First-principles data

| compound | symmetry | functional | result |
|---|---|---|---|
| usovite-type Fe2CuCaBa2F14 | - | r2SCAN+U | n-type DOS effective mass 17 mₑ; N_c at 300 K 1.7e+21 per cm³; ΔE to next CB (same spin) 0.00 eV; energy separation to the opposite-spin conduction band minimum 0.51 eV; density of states effective mass of holes 13 mₑ; valence band effective density of states N_v at 300 K 1.2e+21 per cm³ |
| C9H10N4O4 | #2 | r2SCAN+rVV10 | n-type DOS effective mass 7.1 mₑ; N_c at 300 K 4.8e+20 per cm³; energy distance from the lowest conduction band to the next 0.00 eV; m_h 9.2 mₑ; density of states effective mass of holes 11 mₑ; valence band effective density of states N_v at 300 K 8.8e+20 per cm³ |
| Sr5N2S2 | #12 | r2SCAN+rVV10 | n-type DOS effective mass 0.33 mₑ; N_c at 300 K 4.8e+18 per cm³; energy distance from the lowest conduction band to the next 1.23 eV; m_h 2.6 mₑ; density of states effective mass of holes 2.9 mₑ; valence band effective density of states N_v at 300 K 1.3e+20 per cm³ |
| Ag2RbTeBr8 | #2 | r2SCAN+rVV10 | n-type DOS effective mass 4.1 mₑ; N_c at 300 K 2.1e+20 per cm³; ΔE to next CB (same spin) 1.85 eV; m_h 3.8 mₑ; density of states effective mass of holes 4.9 mₑ; valence band effective density of states N_v at 300 K 2.8e+20 per cm³ |
| CuBa2NaO4 | #123 | r2SCAN meta-GGA | n-type DOS effective mass 2.4 mₑ; N_c at 300 K 9.6e+19 per cm³; energy distance from the lowest conduction band to the next 3.16 eV; m_h 2.1 mₑ; density of states effective mass of holes 2.8 mₑ; valence band effective density of states N_v at 300 K 1.2e+20 per cm³ |
| PdNa2F4 | #14 | r2SCAN meta-GGA | n-type DOS effective mass 33 mₑ; N_c at 300 K 4.8e+21 per cm³; energy distance from the lowest conduction band to the next 0.00 eV; m_h 2.6 mₑ; density of states effective mass of holes 7.5 mₑ; valence band effective density of states N_v at 300 K 5.1e+20 per cm³ |
| Na2Zn3SnP4 | Cm | r2SCAN meta-GGA | n-type DOS effective mass 0.25 mₑ; N_c at 300 K 3.1e+18 per cm³; energy distance from the lowest conduction band to the next 1.08 eV; m_h 0.44 mₑ; density of states effective mass of holes 0.84 mₑ; valence band effective density of states N_v at 300 K 1.9e+19 per cm³ |
| SnAuLaTe3 | #63 | r2SCAN+rVV10 | n-type DOS effective mass 0.85 mₑ; N_c at 300 K 2e+19 per cm³; energy distance from the lowest conduction band to the next 0.46 eV; m_h 0.37 mₑ; density of states effective mass of holes 0.90 mₑ; valence band effective density of states N_v at 300 K 2.1e+19 per cm³ |
| Y3ONTe2 | #62 | r2SCAN meta-GGA | n-type DOS effective mass 3.4 mₑ; N_c at 300 K 1.6e+20 per cm³; energy distance from the lowest conduction band to the next 0.00 eV; m_h 0.46 mₑ; density of states effective mass of holes 1.9 mₑ; valence band effective density of states N_v at 300 K 6.5e+19 per cm³ |
| CoCaP2O7 | #14 | r2SCAN+U | n-type DOS effective mass 27 mₑ; N_c at 300 K 3.6e+21 per cm³; ΔE to next CB (same spin) 0.00 eV; m_h 29 mₑ; density of states effective mass of holes 16 mₑ; valence band effective density of states N_v at 300 K 1.7e+21 per cm³ |
| Cs2Si2Se5 | #15 | r2SCAN+rVV10 | n-type DOS effective mass 0.74 mₑ; N_c at 300 K 1.6e+19 per cm³; energy distance from the lowest conduction band to the next 0.00 eV; m_h 5.3 mₑ; density of states effective mass of holes 6.2 mₑ; valence band effective density of states N_v at 300 K 3.9e+20 per cm³ |
| K5H3Cl2 | #12 | r2SCAN+rVV10 | n-type DOS effective mass 0.84 mₑ; N_c at 300 K 1.9e+19 per cm³; energy distance from the lowest conduction band to the next 0.81 eV; m_h 6.3 mₑ; density of states effective mass of holes 10 mₑ; valence band effective density of states N_v at 300 K 8e+20 per cm³ |